* H-loss channel forming AsH⁻ in DEA to gaseous AsH2: ωB97M-V//ωB97X-D3(BJ) (remark: not checked against measurements) thermochemical threshold energy at 0 K 1.89 eV
* gas-phase dissociative ionization e⁻ + IrMe(CO) → IrMe⁺ + CO + 2 e⁻: CCSD(T)//ωB97X-D3(BJ) (remark: not checked against measurements; a large triples correction; includes a large, rough spin-orbit shift) thermochemical threshold energy at 0 K 10.56 eV
* gas-phase dissociative electron attachment e⁻ + InF3(PMe3) → InF2(PMe3) + F⁻: ωB97M-V//ωB97X-D3(BJ) (remark: not checked against measurements) thermochemical threshold energy at 0 K 1.51 eV
* gas-phase dissociative ionization e⁻ + InMe(NMe3) → In(NMe3) + CH3⁺ + 2 e⁻: r2SCAN-D4//ωB97X-D3(BJ) (remark: not checked against measurements) thermochemical threshold energy at 0 K 12.24 eV
* gas-phase dissociative electron attachment e⁻ + ZnMe(NMe2) → ZnMe⁻ + NMe2: r2SCAN-D4//ωB97X-D3(BJ) (remark: not checked against measurements) thermochemical threshold energy at 0 K 2.02 eV
* gas-phase dissociative electron attachment e⁻ + BuPO3H2 → CH3CHCH2CH2P(O)(OH)2⁻ (rearranged) + H, parent molecule: butylphosphonic acid: B2GP-PLYP-D3(BJ)//ωB97X-D3(BJ) (remark: not checked against measurements) thermochemical threshold energy at 0 K 0.77 eV
* gas-phase dissociative electron attachment e⁻ + Et2O → CH3CH2OCH2⁻ + CH3, parent molecule: diethyl ether: r2SCAN-D4//ωB97X-D3(BJ) (remark: not checked against measurements) thermochemical threshold energy at 0 K 3.59 eV
* the gas-phase dissociative electron attachment e⁻ + AlH(tBu) → AlH + tBu⁻: PBE0-D3(BJ)//ωB97X-D3(BJ) (remark: not checked against measurements) thermochemical threshold energy at 0 K 1.69 eV
* formation of the SiOCl⁺/OH⁻ ion pair in electron collisions with free SiOCl(OH) molecules: r2SCAN-D4//ωB97X-D3(BJ) (remark: not checked against measurements) thermochemical threshold energy at 0 K 12.84 eV
* gas-phase dissociative ionization e⁻ + Ru(allyl)Cl(CO) → Ru(allyl)(CO) + Cl⁺ + 2 e⁻: ωB97M-V//ωB97X-D3(BJ) (remark: not checked against measurements) thermochemical threshold energy at 0 K 16.88 eV
* the gas-phase dissociative ionization e⁻ + SiBr(NMe2)3 → SiBr(NMe2)2⁺ + NMe2 + 2 e⁻: PBE0-D3(BJ)//ωB97X-D3(BJ) (remark: not checked against measurements) thermochemical threshold energy at 0 K 9.80 eV
* electron-impact fragmentation of SiH2Cl gas into the cation SiHCl⁺ and the atomic anion H⁻: ωB97M-V//ωB97X-D3(BJ) (remark: not checked against measurements) thermochemical threshold energy at 0 K 10.74 eV
* gas-phase dissociative ionization e⁻ + AlMe(OH)2 → Al(OH)2⁺ + CH3 + 2 e⁻: PBE0-D3(BJ)//ωB97X-D3(BJ) (remark: not checked against measurements; a structure keeps a stray imaginary mode) thermochemical threshold energy at 0 K 10.83 eV
* the gas-phase dissociative ionization e⁻ + Si(GeH3)F3 → Si(GeH3)F2 + F⁺ + 2 e⁻: ωB97M-V//ωB97X-D3(BJ) (remark: not checked against measurements) thermochemical threshold energy at 0 K 24.23 eV
* gas-phase electron-impact dissociative ionization H2CN + e⁻ → H⁺ + HCN + 2e⁻, parent molecule: methaniminyl radical: ωB97M-V//ωB97X-D3(BJ) (remark: not checked against measurements) thermochemical threshold energy at 0 K 14.60 eV
* gas-phase dissociative ionization e⁻ + Y(EtCp)3 → Y(EtCp)2 + EtCp⁺ + 2 e⁻: ωB97M-V//ωB97X-D3(BJ) (remark: not checked against measurements; a ground state's spin is unsure) thermochemical threshold energy at 0 K 12.07 eV